First-principles data

According to LAK on r2SCAN geometries, an In atom (bonded to 5 O; 3.99 Å from the defect) at an O vacancy (charge +2; the missing O was bonded to 2 In, 1 Ga and 1 Zn; nearest metals In at 2.0 Å, Zn at 2.3 Å, Ga at 2.3 Å, In at 2.7 Å and In at 3.4 Å) in amorphous In-Ga-Zn oxide (In:Ga:Zn = 4:2:3) (remark: such values missed their lab check, which had only other elements; a learned potential made the glass; the structure isn't a minimum in HSE06) has a quadrupole coupling C_Q of ¹¹⁵In of 197 MHz.

According to r2SCAN, an In atom (bonded to 6 O at 2.04 to 2.40 Å) in a-In–Ga–Zn–O with cation ratio In:Ga:Zn = 10:1:1 (quenched, defect-free, sample ID 4) (remark: such values missed their lab check, which had only other elements; a learned potential made the glass; the sign means little, as η is near 1) has a quadrupole coupling C_Q of ¹¹⁵In of -169 MHz and a field-gradient asymmetry η of 0.99.

At the r2SCAN level, an In atom (with a share of the trapped electrons; neighbours O at 2.10, 2.19, 2.20 and 2.24 Å; nearest metal In at 2.99 Å; 2.86 Å from the defect) at interstitial H (charge -1; as a hydroxyl; nearest metals Ga at 2.3 Å, Zn at 2.5 Å, In at 2.7 Å, In at 2.8 Å and Zn at 2.8 Å) in amorphous In-Ga-Zn oxide (In:Ga:Zn = 2:1:1) (remark: such values missed their lab check, which had only other elements; a learned potential made the glass; it may ionize in a larger cell; metals trap two of the electrons, and in HSE06 such forms are almost never as stable as charge +1; includes a lasting rearrangement of the glass) shows a quadrupole coupling C_Q of ¹¹⁵In of 132 MHz and a field-gradient asymmetry η of 0.54.

At the HSE06 on r2SCAN geometries level, an In atom (bonded to 5 O; 2.59 Å from the defect) at interstitial H (charge -1; as a hydroxyl; nearest metals In at 2.6 Å, Ga at 2.6 Å, Ga at 3.1 Å, In at 3.3 Å and Ga at 3.4 Å) in low-density non-crystalline InGaZnO4 (mass density 5.53 g/cm³) (remark: such values missed their lab check, which had only other elements; a learned potential made the glass; metals trap two of the electrons, and in HSE06 such forms are almost never as stable as charge +1) shows a quadrupole coupling C_Q of ¹¹⁵In of -292 MHz.

According to LAK on r2SCAN geometries, an In atom (bonded to 4 O; 3.77 Å from the defect) at an O vacancy holding one H (charge +1; as H on metal; the missing O was bonded to 3 In; nearest metals In at 2.2 Å, In at 2.2 Å, In at 2.3 Å, In at 3.8 Å and In at 3.8 Å) in amorphous In2O3 (remark: such values missed their lab check, which had only other elements; a learned potential made the glass) has a quadrupole coupling C_Q of ¹¹⁵In of -239 MHz.

According to HSE06 on r2SCAN geometries, an In atom (bonded to 6 O; 2.62 Å from the defect) at interstitial H (charge -1; as a hydroxyl; nearest metals Zn at 2.3 Å, In at 2.5 Å, In at 2.6 Å, In at 2.8 Å and In at 2.8 Å) in amorphous oxide of In and Zn in the atomic ratio 1:1 (remark: such values missed their lab check, which had only other elements; a learned potential made the glass; metals trap two of the electrons, and in HSE06 such forms are almost never as stable as charge +1; includes a lasting rearrangement of the glass) has a quadrupole coupling C_Q of ¹¹⁵In of -205 MHz.

At the HSE06 on r2SCAN geometries level, an In atom (bonded to 6 O; 3.78 Å from the defect) at interstitial H (charge -1; as H on metal; nearest metals In at 2.0 Å, In at 2.0 Å, In at 2.8 Å, In at 2.9 Å and In at 3.0 Å) in amorphous In-Ga-Zn oxide (In:Ga:Zn = 3:1:1) (remark: such values missed their lab check, which had only other elements; a learned potential made the glass; usually not the lowest form at this charge; includes a lasting rearrangement of the glass) shows a quadrupole coupling C_Q of ¹¹⁵In of 206 MHz.

At the LAK on r2SCAN geometries level, an In atom (bonded to 6 O at 2.10 to 2.35 Å) in a-In–Ga–Zn–O with cation ratio In:Ga:Zn = 2:1:2 (quenched, defect-free, sample ID 4) (remark: such values missed their lab check, which had only other elements; a learned potential made the glass) shows a quadrupole coupling C_Q of ¹¹⁵In of 176 MHz.

At the LAK on r2SCAN geometries level, an In atom (bonded to 6 O; 2.81 Å from the defect) at an O vacancy holding one H (charge -1; as H on metal; the missing O was bonded to 3 In and 1 Zn; nearest metals Zn at 1.8 Å, In at 1.8 Å, In at 2.2 Å, Zn at 2.9 Å and In at 3.2 Å) in amorphous In-Zn oxide (In:Zn = 2:1) (remark: such values missed their lab check, which had only other elements; a learned potential made the glass; it may ionize in a larger cell; metals trap two of the electrons, and in HSE06 such forms are almost never as stable as charge +1; the sign means little, as η is near 1) shows a quadrupole coupling C_Q of ¹¹⁵In of 254 MHz.

At the r2SCAN with semicore states level, an In atom (bonded to 5 O at 2.06 to 2.35 Å) in a-In–Ga–Zn–O with cation ratio In:Ga:Zn = 5:1:3 (quenched, defect-free, sample ID 4) (remark: such values missed their lab check, which had only other elements; a learned potential made the glass) shows a quadrupole coupling C_Q of ¹¹⁵In of 162 MHz.

According to HSE06 on r2SCAN geometries, an In atom (bonded to 5 O; 2.33 Å from the defect) at an O vacancy (charge +2; the missing O was bonded to 3 In and 1 Zn; nearest metals Zn at 1.9 Å, In at 2.3 Å, In at 2.4 Å, In at 2.6 Å and In at 3.4 Å) in a-In–Ga–Zn–O with cation ratio In:Ga:Zn = 3:1:2 (remark: such values missed their lab check, which had only other elements; a learned potential made the glass; includes a lasting rearrangement of the glass) has a quadrupole coupling C_Q of ¹¹⁵In of -131 MHz.

At the HSE06 on r2SCAN geometries level, an In atom (bonded to 5 O; 3.63 Å from the defect) at interstitial H (charge -1; as H on metal; nearest metals Zn at 1.6 Å, Ga at 1.8 Å, Zn at 2.8 Å, Zn at 2.9 Å and Ga at 2.9 Å) in a-In–Ga–Zn–O with cation ratio In:Ga:Zn = 1:3:2 (remark: such values missed their lab check, which had only other elements; a learned potential made the glass; usually not the lowest form at this charge) shows a quadrupole coupling C_Q of ¹¹⁵In of -165 MHz.